Calculated properties

Q: What does DFT (r2SCAN) give for zinc dissolved at low concentration in τ-boride Co21Al2B6?
A: The Zn solution energy E_sol is -0.17 eV, the enthalpy of solution of Zn at saturation is -0.06 eV and the Zn solute misfit volume ΔV is 0.9 Å³.

Q: What does DFT (r2SCAN) give for a dilute Zn solute in NiSi2 (Fm-3m)?
A: The Zn solution energy E_sol is -0.67 eV, the enthalpy of solution of Zn at saturation is -0.44 eV, the Zn solute misfit volume ΔV is -1.4 Å³ and the Zn–vacancy binding energy is -0.51 eV.